[r2SCAN] Y5Ni2Si (I4/mcm, #140): electrons per atom (filled shells, Y 4d) = 2.1, band centre from the Fermi level (filled shells, Y 4d) = -1.68 eV, electrons per atom (filled shells, Ni 3d) = 8.9, band centre from the Fermi level (filled shells, Ni 3d) = -1.94 eV, electrons per atom (filled shells, Si 3p) = 3.3, band centre from the Fermi level (filled shells, Si 3p) = -2.13 eV
[r2SCAN] ScMn2Al10 (Cmcm, #63): electrons per atom (filled shells, Sc 3d) = 1.9, band centre from the Fermi level (filled shells, Sc 3d) = -1.96 eV, electrons per atom (filled shells, Mn 3d) = 6.0, band centre from the Fermi level (filled shells, Mn 3d) = -2.15 eV, electrons per atom (filled shells, Al 3p) = 2.2, band centre from the Fermi level (filled shells, Al 3p) = -4.06 eV
[r2SCAN+U] Sr3LaMnCrO8 (Amm2, #38): electrons per atom (filled shells, Cr 3d) = 4.1, band centre from the valence band top (filled shells, Cr 3d) = -2.48 eV, electrons per atom (filled shells, O 2p) = 5.1, band centre from the valence band top (filled shells, O 2p) = -2.84 eV
[r2SCAN] Ca2AlSi (P21/m): electrons per atom (filled shells, Al 3p) = 2.9, band centre from the Fermi level (filled shells, Al 3p) = -1.76 eV, electrons per atom (filled shells, Si 3p) = 3.7, band centre from the Fermi level (filled shells, Si 3p) = -2.11 eV
[r2SCAN+rVV10] C13H12N2O4S2 (P-1, #2): electrons per atom (filled shells, C 2p) = 2.6, band centre from the valence band top (filled shells, C 2p) = -5.58 eV, electrons per atom (filled shells, H 1s) = 0.7, band centre from the valence band top (filled shells, H 1s) = -6.00 eV, electrons per atom (filled shells, O 2p) = 4.3, band centre from the valence band top (filled shells, O 2p) = -4.88 eV
[r2SCAN] PbCrO4 (Pnma, #62): electrons per atom (filled shells, Pb 6s) = 1.9, band centre from the valence band top (filled shells, Pb 6s) = -5.21 eV, electrons per atom (filled shells, Pb 6p) = 0.7, band centre from the valence band top (filled shells, Pb 6p) = -3.50 eV, electrons per atom (filled shells, Cr 3d) = 3.9, band centre from the valence band top (filled shells, Cr 3d) = -3.98 eV
[r2SCAN] Ca3Pd4Al7 (C2/m, #12): electrons per atom (filled shells, Pd 4d) = 9.4, band centre from the Fermi level (filled shells, Pd 4d) = -3.70 eV, electrons per atom (filled shells, Al 3p) = 2.4, band centre from the Fermi level (filled shells, Al 3p) = -2.96 eV
[r2SCAN] Nb4VSn2 (R-3m, #166): electrons per atom (filled shells, Nb 4d) = 4.3, band centre from the Fermi level (filled shells, Nb 4d) = -1.85 eV, electrons per atom (filled shells, V 3d) = 3.9, band centre from the Fermi level (filled shells, V 3d) = -1.56 eV, electrons per atom (filled shells, Sn 5s) = 1.3, band centre from the Fermi level (filled shells, Sn 5s) = -8.24 eV